Simulation summary

- (001) surface of SnF₄, reaction Sn* + 4 F* + 4 HCOOH(g) → Sn vacancy + Sn(HCOO)4(g) + 4 HF(g) at a top Sn atom (originally bonded to 6 F), 1.65 nm² supercell: RPBE//r2SCAN+rVV10 (remark: r2SCAN+rVV10 missed its lab check on which materials etch) overall reaction energy per atom removed 1.85 eV